Simulation summary

Crystal; Symmetry; Case; Functional; Remark; Lattice thermal conductivity along the b axis at 300 K from the Boltzmann transport equation with a machine-learning potential [W/(m K)]; Lattice thermal conductivity along the c axis at 300 K (BTE, MLIP) [W/(m K)]
Re2La3O10; C2/m; temperature: 300; Boltzmann equation in PET-OMat, on a structure that the potential relaxed and DFT didn't; without scattering by spins; 2.40; 1.94